DFT results

Calculations on the etch step (*Si)2SiF2 + H2O(g) → (*Si)SiF2(OH) + *SiH (H2O breaking the Si-Si back bond; once the site has reacted with 1 F2) on Si(100)-(2×1), with one F on each dimer atom (1.18 nm² cell) with r2SCAN+rVV10 (remark: its k-points omit Γ, so the gap may be too wide) yield a calculated gap of the thin slab with its surface states (before the step) of 1.45 eV, a calculated gap of the thin slab with its surface states (at the transition state) of 1.02 eV and a calculated gap of the thin slab with its surface states (with the products adsorbed) of 1.57 eV.
With HSE06-D3(BJ)//r2SCAN+rVV10, we obtain for the etch step (*Ge)2SiCl2 + HCl(g) → (*Ge)SiCl3 + *GeH (HCl breaking the Si-Ge back bond; once the site has reacted with 1 Cl2) on Si₀.₅Ge₀.₅(100)(2×1) with two Cl per dimer (one on each atom) (at the Si that starts bonded to Cl at 2.03, Cl at 2.09, Ge at 2.37 and Ge at 2.43 Å, whose 2.37 Å bond breaks, 1.22 nm² cell) (remark: includes the strain of a crowded layer; its k-points omit Γ, so the gap may be too wide; one random arrangement of the alloy; other bonds change too) a calculated gap of the thin slab with its surface states (with the products adsorbed) of 1.50 eV.
Calculations on the etch step (*O)SiF3 + CH3F(g) → *OCH3 + SiF4(g) (CH3F breaking the last Si-O back bond; once the site has reacted with 2 HF) on amorphous SiO2 with 4.1 OH per nm² (at the Si that starts bonded to F at 1.56, F at 1.57, F at 1.57 and O at 1.60 Å, whose 1.60 Å bond breaks, 1.45 nm² cell) with HSE06-D3(BJ)//r2SCAN+rVV10 (remark: one patch of a glass that a learned potential made; one site of one small amorphous model; the surface is metastable, as it has a lower form) yield a calculated gap of the thin slab with its surface states (before the step) of 7.52 eV, a highest occupied level of the slab (before the step, relative to vacuum) of -9.15 eV, a lowest unoccupied level of the slab (before the step, relative to vacuum) of -1.62 eV, a calculated gap of the thin slab with its surface states (at the transition state) of 4.31 eV, a calculated gap of the thin slab with its surface states (after the step, with any gaseous product gone) of 7.22 eV and a highest occupied level of the slab (after the step, with any gaseous product gone, relative to vacuum) of -8.56 eV.
With HSE06-D3(BJ)//r2SCAN+rVV10, we obtain for the etch step (*N)2(*NH)Si(OH) + HF(g) → (*N)2(*NH)SiF + H2O(g) (HF replacing OH, with a neighbouring group of the surface as the proton's relay) on β-Si3N4(0001) with 6.0 OH and 6.0 NH per nm² (1.50 nm² cell) (remark: one edge is a state of the slab's back; the saddle covers only a later part of the step; the surface is metastable, as it has a lower form) a calculated gap of the thin slab with its surface states (at the transition state) of 5.03 eV.
With HSE06-D3(BJ)//r2SCAN+rVV10, we obtain for the etch step *OH + *OH → *O + H2O(g) (H2O forming from OH and a neighbouring OH; once the site has reacted with 2 HCl) on bare MgO(100) (1.41 nm² cell) (remark: the initial surface may have a lower form) a calculated gap of the thin slab with its surface states (before the step) of 4.57 eV, a highest occupied level of the slab (before the step, relative to vacuum) of -7.38 eV and a lowest unoccupied level of the slab (before the step, relative to vacuum) of -2.80 eV.
With HSE06-D3(BJ)//r2SCAN+rVV10, we obtain for a neutral Y atom on Al's site in H-covered AlN(0001)-2×2 with N adatoms (1.00 nm² cell) (remark: its k-points omit Γ, so the gap may be too wide) a calculated gap of the thin slab with its surface states (with Y in the top atomic layer (a covered site)) of 3.68 eV, a highest occupied level of the slab (with Y in the top atomic layer (a covered site), relative to vacuum) of -6.14 eV, a lowest unoccupied level of the slab (with Y in the top atomic layer (a covered site), relative to vacuum) of -2.46 eV, a calculated gap of the thin slab with its surface states (with Y in the top atomic layer (a site that bears an adatom)) of 4.39 eV, a highest occupied level of the slab (with Y in the top atomic layer (a site that bears an adatom), relative to vacuum) of -5.83 eV and a lowest unoccupied level of the slab (with Y in the top atomic layer (a site that bears an adatom), relative to vacuum) of -1.44 eV.
Calculations on the etch step (*C)3SiH + CF3(g) → (*C)3Si• + CHF3(g) (CF3• taking H) on (0001)-oriented 4H-SiC in which every outermost silicon atom carries one hydrogen atom (0.98 nm² cell) with HSE06-D3(BJ)//r2SCAN+rVV10 (remark: on the hexagonally stacked one of this polytype's two terraces) yield a calculated gap of the thin slab with its surface states (before the step) of 3.44 eV, a highest occupied level of the slab (before the step, relative to vacuum) of -6.51 eV, a lowest unoccupied level of the slab (before the step, relative to vacuum) of -3.07 eV, a calculated gap of the thin slab with its surface states (at the transition state) of 2.72 eV, a calculated gap of the thin slab with its surface states (after the step, with any gaseous product gone) of 2.20 eV and a highest occupied level of the slab (after the step, with any gaseous product gone, relative to vacuum) of -5.62 eV.
Calculations on a neutral In atom on Al's site in bare AlN (112̄0) surface (1.07 nm² cell) with r2SCAN+rVV10 (remark: its k-points omit Γ, so the gap may be too wide) yield a calculated gap of the thin slab with its surface states (with In in the top atomic layer) of 2.88 eV and a calculated gap of the thin slab with its surface states (with In in the second atomic layer) of 3.86 eV.
With HSE06-D3(BJ)//r2SCAN+rVV10, we obtain for the etch step (*Ge)3GeCl + H2O(g) + H2O(g) → (*Ge)3Ge(OH) + HCl(g) + H2O(g) (H2O replacing Cl, with a second H2O as the proton's relay) on Ge(111) surface with each topmost Ge atom bonded to one Cl atom (1.25 nm² cell) (remark: its k-points omit Γ, so the gap may be too wide) a calculated gap of the thin slab with its surface states (before the step) of 1.72 eV, a highest occupied level of the slab (before the step, relative to vacuum) of -6.53 eV, a lowest unoccupied level of the slab (before the step, relative to vacuum) of -4.81 eV, a calculated gap of the thin slab with its surface states (at the transition state) of 1.72 eV, a calculated gap of the thin slab with its surface states (after the step, with any gaseous product gone) of 1.73 eV and a highest occupied level of the slab (after the step, with any gaseous product gone, relative to vacuum) of -6.48 eV.